substitutional F at the O site in a-InGaZnO with In:Ga:Zn = 3:2:1, fluorine incorporated as fluoride, binding three indium atoms at 2.19, 2.31 and 2.41 Å, defect charge +1 by DFT-r2SCAN (remark: a learned potential made the glass) => highest harmonic vibrational frequency of the defect atoms (host fixed) 321 cm-1, AIM charge q(F) of that atom -0.79 e